Relaxed structures from a DFT study of these cases:
- a C dangling bond (backed by three Si) with added OH near the interface of Al2O3 on 4H-SiC(0001)
- a C dangling bond (backed by three Si) near the interface of Al2O3 on 4H-SiC(0001)

They can include metastable forms and reference structures, such as a clean host or a free molecule. Learned potentials proposed many of the starting structures, and made any amorphous part.

A periodic cell (Al50C75H4O82Si75), relaxed in r2SCAN:
286
Lattice="11.0974 0 0 -0.4268 11.0892 0 0.2194 0.2714 24.2736" pbc="T T T"
C 8.154 0.771 0.128
C 4.266 4.414 0.149
C 10.307 3.053 0.206
C 7.289 3.713 0.2
C 6.469 6.633 0.216
C 0.415 8.182 0.203
C 5.572 9.599 0.195
C 0.032 0.058 0.297
C 3.41 7.484 0.267
C 8.654 8.885 0.265
C 2.56 10.436 0.289
C 5.136 1.436 0.397
C 2.217 2.308 0.354
C 1.276 5.207 0.371
C 9.439 5.95 0.422
Si 8.588 2.494 0.788
Si 5.579 3.247 0.833
Si 4.724 6.163 0.753
Si 6.873 8.371 0.8
Si 6.487 0.209 0.858
Si 0.448 1.813 0.855
Si 7.709 5.422 0.894
Si 1.683 6.989 0.859
Si 3.903 9.177 0.9
Si 0.849 9.864 0.895
Si 8.98 10.653 0.871
Si 3.433 1.023 1.038
Si 2.626 4.027 0.987
Si 10.687 4.711 1.044
Si 9.894 7.67 0.987
C 8.582 2.495 2.723
C 5.58 3.23 2.742
C 4.718 6.196 2.699
C 6.888 8.408 2.722
C 6.457 0.262 2.759
C 0.476 1.774 2.763
C 2.603 3.995 2.838
C 7.713 5.44 2.783
C 1.732 6.94 2.771
C 9.862 7.676 2.843
C 3.871 9.175 2.778
C 0.888 9.895 2.786
C 8.999 10.636 2.767
C 3.442 1.022 2.863
C 10.7 4.712 2.876
Si 1.724 0.526 3.434
Si 9.852 1.276 3.391
Si 6.878 2 3.373
Si 3.891 2.761 3.44
Si 8.98 4.207 3.43
Si 5.999 4.966 3.383
Si 3.029 5.731 3.41
Si 8.141 7.173 3.409
Si 5.167 7.917 3.361
Si 2.167 8.663 3.414
Si 10.278 9.409 3.426
Si 7.302 10.126 3.399
Si 4.325 10.875 3.429
Si 0.894 3.482 3.453
Si 0.043 6.45 3.459
C 1.739 0.53 5.318
C 9.855 1.278 5.295
C 6.868 2.007 5.28
C 3.888 2.754 5.321
C 0.898 3.484 5.331
C 8.993 4.221 5.317
C 6.005 4.971 5.284
C 3.03 5.718 5.306
C 0.044 6.447 5.336
C 8.143 7.184 5.302
C 5.162 7.923 5.273
C 2.174 8.663 5.308
C 10.283 9.412 5.312
C 7.297 10.134 5.294
C 4.312 10.88 5.311
Si 6.447 0.281 5.923
Si 3.454 1.024 5.933
Si 0.464 1.762 5.943
Si 8.567 2.5 5.931
Si 5.599 3.247 5.925
Si 2.607 3.989 5.94
Si 10.707 4.718 5.946
Si 7.714 5.461 5.927
Si 4.737 6.205 5.927
Si 1.752 6.941 5.947
Si 9.852 7.684 5.933
Si 6.865 8.414 5.927
Si 3.885 9.152 5.93
Si 0.894 9.892 5.94
Si 9 10.641 5.927
C 6.439 0.281 7.807
C 3.456 1.029 7.814
C 0.472 1.762 7.825
C 8.564 2.504 7.82
C 5.603 3.254 7.811
C 2.608 3.987 7.825
C 10.71 4.72 7.828
C 7.726 5.47 7.81
C 4.741 6.207 7.818
C 1.752 6.934 7.831
C 9.856 7.691 7.81
C 6.863 8.419 7.815
C 3.882 9.158 7.823
C 0.901 9.888 7.822
C 9 10.645 7.81
Si 8.134 0.775 8.446
Si 5.17 1.526 8.432
Si 10.276 2.988 8.444
Si 4.32 4.481 8.447
Si 9.431 5.972 8.45
Si 8.57 8.918 8.447
Si 10.716 11.118 8.442
Si 2.184 2.261 8.453
Si 7.304 3.763 8.463
Si 1.323 5.21 8.463
Si 6.451 6.693 8.465
Si 3.458 7.434 8.462
Si 0.467 8.161 8.457
Si 5.589 9.647 8.466
Si 2.604 10.397 8.458
C 8.114 0.773 10.341
C 5.171 1.541 10.303
C 10.265 2.978 10.325
C 4.321 4.477 10.343
C 9.45 5.992 10.321
C 8.567 8.929 10.325
C 10.722 11.107 10.324
C 2.192 2.269 10.363
C 7.314 3.787 10.379
C 1.325 5.196 10.366
C 6.46 6.691 10.354
C 3.45 7.431 10.36
C 0.477 8.151 10.351
C 5.579 9.644 10.372
C 2.605 10.412 10.361
Si 0.469 1.752 10.909
Si 8.548 2.495 10.904
Si 5.612 3.256 10.937
Si 10.688 4.721 10.946
Si 8.992 10.648 10.918
Si 6.4 0.285 10.985
Si 3.483 1.054 10.963
Si 2.618 3.993 10.957
Si 7.782 5.531 11.045
Si 4.756 6.207 10.957
Si 1.746 6.909 10.975
Si 9.852 7.714 10.97
Si 6.868 8.414 11.006
Si 3.871 9.154 10.967
Si 0.901 9.872 10.954
H 0.496 1.707 12.384
H 4.72 6.179 12.45
O 10.593 4.677 12.53
O 6.18 0.339 12.614
O 3.629 1.142 12.639
O 8.431 2.444 12.564
O 5.594 3.187 12.608
O 2.763 4.012 12.637
O 1.832 6.867 12.64
O 9.748 7.9 12.624
O 6.908 8.284 12.605
O 3.747 9.247 12.621
O 0.884 9.677 12.599
O 9.076 10.742 12.551
O 8.013 5.696 12.678
Al 4.253 10.826 13.482
Al 3.977 2.885 13.585
Al 8.124 7.449 13.564
Al 9.576 1.073 13.746
Al 9.354 4.145 13.659
Al 2.009 8.5 13.682
Al 10.184 9.457 13.697
Al 6.905 2.378 13.756
Al 2.559 5.448 13.924
O 10.326 2.654 14.134
O 10.515 11.158 14.391
O 7.971 1.044 14.601
O 5.137 1.949 14.645
O 7.745 3.784 14.596
O 8.705 8.941 14.617
O 2.721 10.177 14.597
O 3.93 4.408 14.73
O 2.889 7.113 14.729
O 2.072 1.757 14.832
O 0.472 8.767 14.783
Al 1.125 11.126 14.867
Al 0.717 2.853 15.035
O 1.264 4.599 14.952
O 9.762 5.276 15.042
O 5.178 10.446 15.121
O 7.618 6.853 15.237
Al 7.936 5.168 15.72
Al 6.694 11.19 15.765
Al 0.138 5.539 15.97
Al 3.841 9.636 16.058
Al 8.15 8.41 16.219
Al 4.762 1.422 16.271
Al 4.45 4.433 16.412
Al 2.85 7.193 16.488
O 10.997 2.428 16.618
O 0.989 6.922 16.636
Al 0.382 8.647 16.61
O 0.615 10.746 16.607
O 6.25 4.428 16.716
O 4.542 8.027 16.827
O 2.325 8.919 16.844
O 6.433 1.417 16.881
O 7.369 10.037 16.902
O 3.499 11.146 17.009
O 9.705 8.48 17.144
O 4.079 2.818 17.154
O 8.884 5.077 17.309
O 3.263 5.566 17.267
Al 0.269 1.005 17.588
Al 6.914 3.001 17.632
O 0.346 4.748 17.63
Al 10.075 3.592 17.742
O 7.298 7.466 17.716
Al 1.945 10.492 17.835
O 8.58 2.636 18.071
Al 5.636 7.801 18.207
Al 8.66 6.502 18.347
O 1.888 1.147 18.383
Al 1.88 5.201 18.411
O 9.692 11.23 18.538
Al 3.314 2.17 18.612
O 0.579 9.091 18.592
Al 7.118 10.343 18.68
O 5.549 9.503 18.9
Al 9.902 9.115 18.97
O 10.704 2.595 19.205
O 2.387 3.603 19.201
O 6.224 3.503 19.283
O 2.671 10.04 19.346
O 4.645 1.178 19.444
Al 9.193 1.474 19.389
O 9.827 7.272 19.417
O 7.393 0.855 19.54
O 5.366 6.488 19.518
O 8.189 9.338 19.606
O 1.683 6.473 19.675
Al 4.29 10.458 19.684
O 8.151 5.524 19.752
Al 1.781 8.437 19.803
Al 6.487 5.148 19.928
Al 1.069 2.825 20.141
Al 5.975 2.08 20.326
O 3.405 8.185 20.562
Al 9.428 6.304 20.91
O 10.205 9.725 20.96
O 1.601 1.37 21.093
Al 4.422 6.94 21.057
O 9.646 1.198 21.191
O 0.674 4.191 21.173
O 4.393 2.759 21.367
Al 1.485 5.839 21.42
Al 8.509 9.203 21.401
Al 11.212 0.29 21.483
O 1.351 9.032 21.497
O 4.461 10.367 21.454
O 3.392 5.547 21.598
O 10.997 6.836 21.747
O 8.261 7.408 21.675
O 7.19 2.357 21.78
O 6.449 5.174 21.768
O 5.722 7.929 21.859
O 9.246 4.695 22.005
Al 2.987 9.329 22.046
O 7.262 10.389 21.956
Al 3.248 1.431 22.157
Al 8.299 0.947 22.378
Al 7.658 3.992 22.507
Al -0.033 8.534 22.523
Al 5.734 9.655 22.496
Al 3.917 4.115 22.553
Al 6.874 6.819 22.557
H 5.814 1.93 22.738
Al 10.84 4.199 22.719
O 2.629 10.896 23.05
O 3.504 8.03 23.111
O 9.326 9.097 23.122
O 5.145 1.415 23.226
O 2.685 2.792 23.162
O 1.23 5.234 23.214
O -0.19 11.343 23.153
H 9.715 6.276 23.608

A periodic cell (Al50C75H4O82Si75), relaxed in r2SCAN:
286
Lattice="11.0974 0 0 -0.4268 11.0892 0 0.2194 0.2714 24.2736" pbc="T T T"
C 8.124 0.768 0.106
C 4.19 4.423 0.094
C 10.283 3.07 0.226
C 7.256 3.708 0.183
C 6.426 6.638 0.162
C 0.404 8.208 0.163
C 5.535 9.611 0.174
C 11.079 0.087 0.324
C 5.071 1.468 0.299
C 3.409 7.515 0.291
C 8.619 8.889 0.261
C 2.505 10.468 0.305
C 2.145 2.329 0.416
C 1.249 5.234 0.378
C 9.41 5.962 0.408
Si 4.689 6.162 0.733
Si 6.443 0.237 0.801
Si 8.558 2.501 0.782
Si 5.53 3.262 0.776
Si 1.667 7.012 0.846
Si 6.842 8.375 0.784
Si 0.395 1.832 0.919
Si 7.676 5.428 0.865
Si 3.88 9.202 0.92
Si 0.798 9.889 0.899
Si 8.937 10.658 0.877
Si 3.397 1.06 1.024
Si 2.586 4.05 1.011
Si 10.657 4.731 1.046
Si 9.867 7.683 0.965
C 6.409 0.293 2.718
C 8.549 2.509 2.719
C 5.538 3.25 2.709
C 4.688 6.21 2.687
C 6.852 8.422 2.708
C 0.433 1.796 2.805
C 7.679 5.457 2.762
C 1.71 6.968 2.761
C 9.839 7.695 2.827
C 3.84 9.209 2.788
C 0.853 9.915 2.786
C 8.96 10.654 2.77
C 3.409 1.046 2.854
C 2.571 4.021 2.855
C 10.673 4.736 2.879
Si 1.693 0.549 3.442
Si 9.811 1.294 3.409
Si 6.838 2.025 3.355
Si 3.86 2.784 3.44
Si 8.948 4.228 3.424
Si 5.967 4.981 3.37
Si 3.003 5.755 3.415
Si 8.113 7.189 3.398
Si 5.137 7.934 3.357
Si 2.137 8.688 3.418
Si 10.241 9.427 3.427
Si 7.258 10.149 3.383
Si 4.292 10.907 3.43
Si 0.862 3.507 3.471
Si 0.018 6.473 3.457
C 1.714 0.551 5.323
C 9.823 1.299 5.306
C 6.836 2.029 5.272
C 3.861 2.776 5.322
C 0.872 3.51 5.344
C 8.965 4.244 5.315
C 5.978 4.989 5.279
C 3.006 5.743 5.31
C 0.021 6.472 5.335
C 8.117 7.205 5.297
C 5.136 7.942 5.272
C 2.148 8.686 5.311
C 10.254 9.434 5.312
C 7.262 10.158 5.285
C 4.286 10.905 5.312
Si 6.419 0.305 5.928
Si 3.429 1.047 5.941
Si 0.437 1.783 5.949
Si 8.535 2.524 5.936
Si 5.572 3.269 5.93
Si 7.687 5.482 5.93
Si 4.713 6.225 5.934
Si 9.826 7.706 5.937
Si 6.838 8.437 5.929
Si 3.862 9.175 5.934
Si 0.867 9.914 5.944
Si 8.969 10.661 5.93
Si 2.583 4.013 5.95
Si 10.681 4.744 5.951
Si 1.728 6.964 5.955
C 6.418 0.306 7.815
C 3.435 1.051 7.822
C 0.45 1.783 7.828
C 8.538 2.529 7.827
C 5.579 3.277 7.819
C 2.59 4.011 7.835
C 10.688 4.746 7.832
C 7.702 5.492 7.817
C 4.721 6.228 7.83
C 1.734 6.957 7.838
C 9.834 7.712 7.814
C 6.841 8.444 7.823
C 3.865 9.181 7.828
C 0.879 9.909 7.824
C 8.977 10.666 7.814
Si 5.149 1.551 8.446
Si 10.255 3.013 8.443
Si 10.696 11.139 8.447
Si 8.115 0.797 8.457
Si 2.163 2.285 8.461
Si 7.275 3.785 8.482
Si 4.301 4.501 8.471
Si 1.304 5.232 8.475
Si 9.409 5.993 8.458
Si 6.431 6.717 8.478
Si 3.442 7.459 8.476
Si 0.447 8.182 8.463
Si 8.551 8.941 8.458
Si 5.569 9.674 8.485
Si 2.584 10.415 8.463
C 5.151 1.562 10.316
C 10.253 3.004 10.318
C 9.432 6.012 10.329
C 8.558 8.954 10.338
C 10.711 11.128 10.328
C 8.107 0.796 10.355
C 2.174 2.291 10.368
C 7.285 3.806 10.405
C 4.305 4.496 10.374
C 1.31 5.218 10.38
C 6.444 6.718 10.369
C 3.44 7.462 10.377
C 0.465 8.173 10.353
C 5.567 9.677 10.404
C 2.588 10.426 10.36
Si 0.451 1.776 10.909
Si 8.542 2.524 10.902
Si 8.989 10.671 10.941
Si 6.391 0.325 11.005
Si 3.461 1.065 10.959
Si 5.582 3.266 11.006
Si 2.6 4.011 10.985
Si 10.672 4.742 10.955
Si 4.74 6.231 10.976
Si 1.736 6.934 10.988
Si 9.846 7.734 10.976
Si 6.861 8.44 11.024
Si 3.857 9.188 11.004
Si 0.891 9.891 10.961
Si 7.765 5.552 11.062
H 0.462 1.741 12.386
O 10.569 4.675 12.538
H 4.706 6.206 12.47
O 6.206 0.446 12.647
O 3.579 1.125 12.621
O 8.458 2.479 12.56
O 1.837 6.899 12.648
O 9.772 7.911 12.628
O 6.926 8.316 12.621
O 0.889 9.691 12.608
O 9.119 10.767 12.575
O 5.557 3.143 12.674
O 2.725 4.018 12.664
O 8.003 5.718 12.694
O 3.728 9.303 12.659
Al 8.148 7.482 13.576
Al 4.279 10.954 13.592
Al 6.925 2.328 13.679
Al 3.749 2.747 13.722
Al 9.326 4.147 13.666
Al 2.086 8.538 13.674
Al 10.262 9.464 13.719
Al 9.626 1.071 13.786
Al 2.585 5.453 13.939
O 10.318 2.675 14.187
O 10.59 11.182 14.428
O 7.999 1.041 14.588
O 7.718 3.76 14.587
O 8.777 8.934 14.627
O 4.929 1.724 14.699
O 2.131 1.878 14.71
O 2.947 7.122 14.714
O 2.786 10.265 14.66
O 3.863 4.316 14.808
O 0.561 8.796 14.814
O 1.236 4.662 14.93
Al 1.205 11.201 14.898
Al 0.734 2.919 15.023
O 9.715 5.311 15.049
O 5.286 10.35 15.109
O 7.601 6.889 15.245
Al 7.846 5.181 15.68
Al 6.73 11.184 15.761
Al 0.113 5.615 15.919
Al 3.952 9.621 16.079
Al 8.188 8.408 16.225
Al 4.777 1.45 16.439
Al 4.418 4.406 16.481
Al 2.943 7.207 16.477
O 0.065 2.455 16.635
O 1.073 6.919 16.639
Al 0.5 8.655 16.633
O 6.221 4.437 16.656
O 0.823 10.888 16.658
O 6.495 1.455 16.836
O 4.624 8.004 16.768
O 2.417 8.934 16.889
O 7.472 10.042 16.877
O 9.786 8.481 17.11
O 3.694 11.071 17.146
O 8.707 4.971 17.295
O 3.263 5.585 17.265
O 4.165 2.833 17.379
Al 7.046 3.051 17.496
O 0.202 4.847 17.575
Al 0.494 1.105 17.69
Al 10.08 3.567 17.676
O 7.293 7.511 17.784
Al 2.101 10.566 17.916
O 8.668 2.514 17.96
Al 1.778 5.283 18.311
Al 8.592 6.42 18.349
Al 5.515 7.744 18.287
O 2.117 1.237 18.515
O 0.67 9.025 18.566
Al 7.235 10.178 18.639
O 9.95 11.202 18.566
Al 10.009 8.992 18.903
O 5.651 9.489 18.933
Al 3.483 2.366 19.023
O 2.262 3.737 19.101
O 10.734 2.599 19.166
O 6.379 3.35 19.219
Al 9.335 1.373 19.297
O 7.611 0.705 19.412
O 5.51 6.208 19.411
O 9.809 7.193 19.379
O 2.655 10.097 19.527
O 4.873 1.109 19.641
O 1.569 6.472 19.632
O 3.728 7.896 19.568
Al 1.969 8.327 19.634
O 8.388 9.353 19.639
Al 4.344 10.379 19.723
O 8.237 5.387 19.76
Al 6.593 4.952 19.93
Al 6.43 1.825 20.108
Al 1.063 2.901 20.118
Al 4.418 6.821 20.717
Al 9.401 6.234 20.9
O 9.591 1.055 21.144
O 1.393 1.378 21.081
O 3.65 2.85 21.103
O 10.406 9.609 21.107
O 0.655 4.223 21.187
Al 1.409 5.918 21.361
O 1.652 8.536 21.45
Al 8.557 9.14 21.43
Al 11.132 0.268 21.515
O 3.304 5.677 21.535
O 4.414 10.126 21.495
O 7.27 2.246 21.675
O 6.481 5.021 21.74
O 8.219 7.352 21.656
O 5.636 7.722 21.708
O 10.908 6.779 21.768
O 7.19 10.249 21.942
O 9.236 4.629 22.034
Al 2.89 1.535 22.108
Al 2.908 9.452 22.224
Al 8.262 0.83 22.361
Al 7.664 3.861 22.495
Al 3.61 4.169 22.482
Al 6.816 6.683 22.485
Al 0.017 8.46 22.451
Al 5.674 9.376 22.504
Al 10.844 4.202 22.734
H 5.261 0.726 22.831
O 2.489 10.99 23.022
O 4.975 1.615 23.091
O 9.308 9.096 23.133
O 11.293 0.399 23.184
O 2.496 2.824 23.233
O 1.264 5.249 23.208
O 3.689 8.238 23.174
H 9.689 6.277 23.595

A periodic cell (Al50C75H4O82Si75, charge -2), relaxed in r2SCAN:
286
Lattice="11.0974 0 0 -0.4268 11.0892 0 0.2194 0.2714 24.2736" pbc="T T T"
C 8.153 0.744 0.131
C 4.211 4.39 0.081
C 10.316 3.07 0.212
C 7.279 3.681 0.196
C 6.459 6.613 0.168
C 0.433 8.18 0.174
C 5.573 9.569 0.241
C -0.001 0.075 0.306
C 5.113 1.429 0.267
C 3.451 7.49 0.287
C 8.652 8.871 0.276
C 2.603 10.313 0.252
C 2.183 2.268 0.367
C 1.291 5.208 0.407
C 9.438 5.942 0.427
Si 4.712 6.136 0.718
Si 6.471 0.207 0.798
Si 8.588 2.475 0.772
Si 5.545 3.215 0.766
Si 1.711 6.991 0.847
Si 6.871 8.353 0.8
Si 0.893 9.882 0.836
Si 3.417 0.919 0.906
Si 0.426 1.811 0.886
Si 7.7 5.4 0.864
Si 8.972 10.64 0.891
Si 2.619 3.993 0.994
Si 9.901 7.666 0.97
Si 3.891 9.175 0.966
Si 10.689 4.709 1.053
C 6.434 0.264 2.732
C 8.577 2.485 2.724
C 5.563 3.218 2.709
C 4.715 6.175 2.692
C 6.883 8.386 2.732
C 3.435 1.004 2.798
C 0.46 1.771 2.792
C 2.598 3.981 2.847
C 7.704 5.429 2.772
C 1.738 6.943 2.771
C 9.866 7.669 2.839
C 3.883 9.155 2.838
C 0.869 9.892 2.768
C 8.979 10.624 2.789
C 10.699 4.712 2.889
Si 6.862 1.993 3.347
Si 1.728 0.518 3.409
Si 9.839 1.266 3.399
Si 3.882 2.73 3.409
Si 8.973 4.2 3.422
Si 5.989 4.947 3.364
Si 3.029 5.721 3.403
Si 8.141 7.161 3.403
Si 5.165 7.897 3.372
Si 2.161 8.669 3.414
Si 10.272 9.406 3.419
Si 7.278 10.12 3.388
Si 4.309 10.876 3.417
Si 0.888 3.476 3.46
Si 0.047 6.45 3.455
C 1.736 0.526 5.312
C 9.845 1.274 5.307
C 6.859 2.004 5.275
C 3.881 2.744 5.311
C 0.893 3.484 5.343
C 8.986 4.219 5.321
C 5.999 4.961 5.283
C 3.027 5.714 5.311
C 0.042 6.448 5.341
C 8.141 7.177 5.309
C 5.161 7.908 5.293
C 2.165 8.662 5.318
C 10.274 9.409 5.317
C 7.28 10.131 5.298
C 4.304 10.883 5.315
Si 6.436 0.28 5.924
Si 3.447 1.021 5.931
Si 0.459 1.756 5.939
Si 8.555 2.498 5.931
Si 5.589 3.24 5.921
Si 2.605 3.984 5.938
Si 10.702 4.719 5.946
Si 7.707 5.455 5.929
Si 4.734 6.196 5.935
Si 9.848 7.683 5.937
Si 6.859 8.409 5.935
Si 3.882 9.151 5.928
Si 0.886 9.892 5.939
Si 8.988 10.636 5.927
Si 1.749 6.94 5.951
C 6.433 0.284 7.819
C 3.449 1.029 7.821
C 0.465 1.761 7.827
C 8.553 2.506 7.83
C 5.594 3.254 7.819
C 2.606 3.988 7.833
C 10.705 4.724 7.834
C 7.718 5.469 7.823
C 4.736 6.203 7.837
C 1.751 6.936 7.842
C 9.851 7.691 7.821
C 6.859 8.421 7.834
C 3.88 9.159 7.832
C 0.893 9.889 7.827
C 8.993 10.645 7.819
Si 5.162 1.529 8.443
Si 10.27 2.991 8.441
Si 10.71 11.119 8.449
Si 8.129 0.775 8.458
Si 2.176 2.264 8.457
Si 7.289 3.762 8.481
Si 4.315 4.477 8.47
Si 1.32 5.211 8.473
Si 9.425 5.972 8.46
Si 6.446 6.695 8.48
Si 3.457 7.438 8.477
Si 0.463 8.163 8.465
Si 8.567 8.921 8.463
Si 5.584 9.653 8.485
Si 2.598 10.395 8.462
C 5.159 1.545 10.315
C 10.263 2.986 10.318
C 9.444 5.995 10.335
C 8.569 8.938 10.346
C 10.72 11.112 10.337
C 8.115 0.778 10.359
C 2.181 2.276 10.367
C 7.297 3.788 10.408
C 4.315 4.477 10.376
C 1.32 5.202 10.382
C 6.456 6.7 10.374
C 3.452 7.444 10.38
C 0.475 8.156 10.361
C 5.578 9.659 10.406
C 2.597 10.41 10.363
Si 0.46 1.762 10.912
Si 8.553 2.505 10.905
Si 6.396 0.309 11.008
Si 3.468 1.051 10.956
Si 5.592 3.248 11.008
Si 2.609 3.995 10.985
Si 10.681 4.723 10.958
Si 4.751 6.212 10.978
Si 1.747 6.917 10.993
Si 9.854 7.719 10.987
Si 6.871 8.424 11.028
Si 3.867 9.172 11.008
Si 0.9 9.875 10.968
Si 8.996 10.657 10.953
Si 7.777 5.536 11.066
H 0.463 1.739 12.391
O 10.571 4.651 12.541
H 4.716 6.187 12.472
O 6.2 0.436 12.643
O 3.567 1.123 12.616
O 8.475 2.457 12.565
O 9.771 7.902 12.639
O 6.934 8.304 12.625
O 0.891 9.679 12.615
O 9.113 10.761 12.587
O 5.572 3.133 12.674
O 2.72 4.013 12.664
O 8.014 5.707 12.697
O 1.844 6.884 12.654
O 3.737 9.29 12.657
Al 8.143 7.481 13.605
Al 4.277 10.961 13.6
Al 6.938 2.34 13.682
Al 3.708 2.743 13.738
Al 9.317 4.173 13.682
Al 2.089 8.543 13.691
Al 10.26 9.448 13.744
Al 9.614 1.078 13.803
Al 2.575 5.466 13.946
O 10.3 2.687 14.235
O 10.592 11.18 14.424
O 7.978 1.045 14.595
O 7.703 3.781 14.57
O 2.766 10.265 14.628
O 4.869 1.717 14.705
O 2.105 1.908 14.702
O 2.954 7.133 14.717
O 8.78 8.919 14.655
O 3.832 4.319 14.813
O 0.545 8.748 14.82
O 1.209 4.702 14.924
Al 1.212 11.223 14.878
O 9.682 5.354 15.037
Al 0.719 2.959 15.064
O 5.283 10.344 15.086
O 7.552 6.903 15.256
Al 7.773 5.194 15.692
Al 6.693 11.21 15.789
Al 0.078 5.672 15.901
Al 3.959 9.644 16.08
Al 8.169 8.425 16.275
Al 4.705 1.496 16.458
Al 4.379 4.429 16.497
Al 2.981 7.242 16.483
O 6.178 4.42 16.622
O 0.845 10.877 16.622
O 0.117 2.52 16.698
O 1.102 6.916 16.685
Al 0.512 8.672 16.661
O 6.413 1.458 16.823
O 4.643 8.053 16.789
O 2.417 8.945 16.849
O 7.446 10.064 16.894
O 9.798 8.495 17.139
O 3.654 11.098 17.088
O 8.623 5.021 17.293
O 3.26 5.625 17.255
O 4.102 2.876 17.409
Al 7 3.031 17.483
O 0.087 4.924 17.532
Al 0.541 1.093 17.62
Al 9.954 3.633 17.641
O 8.629 2.463 17.713
O 7.273 7.557 17.818
Al 2.123 10.565 17.92
Al 1.678 5.432 18.235
Al 8.553 6.442 18.384
Al 5.451 7.8 18.378
O 10.414 0.279 18.54
O 2.116 1.219 18.512
O 0.701 9.071 18.578
Al 7.238 10.208 18.673
O 2.071 3.818 18.975
Al 10.056 8.934 18.981
O 5.653 9.547 19.038
Al 3.339 2.471 19.055
O 6.411 3.357 19.217
Al 9.335 1.435 19.32
O 10.354 2.958 19.276
O 7.624 0.763 19.375
O 5.54 6.205 19.445
O 9.825 7.168 19.388
O 3.792 7.856 19.511
O 2.742 10.057 19.465
O 1.567 6.577 19.598
O 8.435 9.395 19.632
O 4.89 1.138 19.696
Al 2.044 8.383 19.696
O 8.247 5.391 19.78
Al 4.353 10.445 19.892
Al 0.77 3.257 20.032
Al 6.609 4.947 19.96
Al 6.449 1.84 20.138
Al 4.435 6.841 20.749
Al 9.413 6.228 20.929
O 0.997 1.833 20.983
O 3.521 2.907 20.961
O 9.619 0.897 21.1
O 10.453 9.564 21.095
O 0.612 4.535 21.157
Al 1.447 6.177 21.391
Al 8.571 9.179 21.445
Al 0.223 0.261 21.513
O 3.318 5.702 21.527
O 1.759 8.361 21.544
O 8.22 7.375 21.632
O 7.375 2.261 21.656
O 5.647 7.74 21.717
O 4.332 10.216 21.664
Al 2.545 1.637 21.806
O 6.505 5.019 21.763
O 10.862 6.823 21.834
O 1.729 11.024 21.899
O 7.168 10.231 21.97
O 9.242 4.66 22.068
Al 8.355 0.794 22.368
Al 7.692 3.853 22.508
Al 3.548 4.171 22.46
Al 6.836 6.701 22.48
Al 0.03 8.473 22.463
Al 5.594 9.367 22.578
Al 2.757 9.707 22.569
Al 10.882 4.296 22.729
H 5.065 0.725 22.794
O 5.119 1.659 23.063
O 9.33 9.072 23.146
O 10.997 0.48 23.198
O 2.516 2.765 23.175
O 1.34 5.265 23.229
O 3.731 8.262 23.187
H 9.712 6.276 23.615
